compound & symmetry & method & net spin moment [Bohr magnetons per atom] \\
\hline
Pb3Sn & Pm-3m & r²SCAN+rVV10 & 0.00 \\